First-principles data

ordered ZnSnP0.5As1.5 (C2, No. 5), S substitutional on P (S(P)), 1-in-4 replacement; PBEsol (remark: doubtful); ΔE_sub: -0.09 eV
Mn4Co3 (R-3, No. 148), Cr substitutional on Mn (Cr(Mn)) (next to 6 Co and 2 Mn), 1-in-16 replacement; MACE-MPA-0 (machine-learned potential); ΔE_sub: 0.31 eV
V3Mo3B4 (C2), Ti substituting for V (6-fold site), 1 in 9; PBEsol; ΔE_sub: -0.37 eV
Ta15W (Pm-3m), Nb substituting for Ta (site 1 of 4), 1 in 30; PBEsol; ΔE_sub: 0.00 eV
LaMn2BSi2 (P4/mmm), Ga substituting for B, 1 in 4; r2SCAN (remark: doubtful: the cells may be in different spin or electronic states, so their differences needn't come from the stated change); ΔE_sub: 0.53 eV
ordered ScCu2Ga1.5Al0.5 (P-4m2, No. 115), Ni substitutional on Cu (Ni(Cu)) (site 1 of 3), 1-in-16 replacement; PBEsol; ΔE_sub: -0.33 eV
perovskite ZnGeO3 (Pnma, No. 62), Mo substitutional on Ge (Mo(Ge)), 1-in-8 replacement; r2SCAN; ΔE_sub: -0.18 eV
ordered Mg0.5Cd0.5S0.5Se0.5 (Cm, No. 8), Be substitutional on Mg (Be(Mg)) (next to 1 S and 3 Se), 1-in-8 replacement; r²SCAN+D3(BJ)-ATM (remark: doubtful: it includes the strain energy of another functional's geometry); ΔE_sub: 1.32 eV
Pt2Al3 (P-3m1, No. 164), Ru substitutional on Pt (Ru(Pt)), 1-in-18 replacement; PBEsol; ΔE_sub: 1.29 eV
Mg2Rh5GaB2 (P4/mbm, No. 127), Pb substitutional on Ga (Pb(Ga)), 1-in-4 replacement; HSE06; ΔE_sub: 2.12 eV
NiCo2Ge2 (P-6m2, No. 187), Pd substitutional on Ni (Pd(Ni)), 1-in-6 replacement; PET-OMat-S (machine-learned potential) (remark: not the ground state); ΔE_sub: 0.82 eV
ordered Cd0.25Zn0.75O (I-42m, No. 121), Sb substitutional on Cd (Sb(Cd)), 1-in-4 replacement; r²SCAN+SOC; ΔE_sub: 2.02 eV
Zr6C5O (C2/m, No. 12), N substitutional on C (N(C)) (site 1 of 3), 1-in-20 replacement; PBEsol; ΔE_sub: -2.06 eV
Ti5Ge3 (P-31m), Sb substituting for Ge, 1 in 18; LDA (remark: doubtful: it includes the strain energy of another functional's geometry); ΔE_sub: 0.82 eV
TaWS4 (Pmmn, No. 59), vanadium substitutional on Ta, 1-in-4 replacement; vdW-DF-C09; ΔE_sub: 0.51 eV
Ge2N2O (Cm, No. 8), Zn substitutional on Ge (Zn(Ge)), 1-in-12 replacement; r2SCAN; ΔE_sub: 4.12 eV
OsBr4 (Cmmm), Fe substituting for Os, 1 in 6; LDA (remark: doubtful: it includes the strain energy of another functional's geometry); ΔE_sub: -1.28 eV
Y2CrMoCSi2 (Cm), W substituting for Cr, 1 in 4; r²SCAN+rVV10 (remark: doubtful: it includes the strain energy of another functional's geometry); ΔE_sub: -0.14 eV
Zr4NbC4 (I4/m, No. 87), Hf substitutional on Zr (Hf(Zr)), 1-in-16 replacement; MACE-MPA-0 (machine-learned potential); ΔE_sub: -0.18 eV
rock-salt InSe (Fm-3m, No. 225), W substitutional on In (W(In)), 1-in-16 replacement; PET-OMat-S (machine-learned potential); ΔE_sub: 1.62 eV
ScHCl (R-3m), Bi substituting for Sc, 1 in 8; HSE06+D3(BJ); ΔE_sub: 4.58 eV
pyroxene-type BiGaO3, As substitutional on Bi (As(Bi)), 1-in-8 replacement; r2SCAN; ΔE_sub: 0.67 eV
rhombohedral LaGaO3, Nd substitutional on La (Nd(La)), 1-in-6 replacement; r2SCAN; ΔE_sub: 0.29 eV
Cu2BiO4 (C2/c), Se substituting for Bi, 1 in 4; PBEsol (remark: doubtful: it relaxed to a cell whose proportions differ from the given one's by over 8%); ΔE_sub: 2.65 eV